DFT results

We ran r²SCAN on Zn8SeTe7 (Pmm2) and found that its a-axis length is 4.290 Å, its b lattice parameter is 8.579 Å and its lattice parameter c is 12.09 Å.

When the YZrHCl(11-20) surface (R3m, #160) (5.3 Å slab) is calculated with r²SCAN, the vacuum work function is 2.9 eV.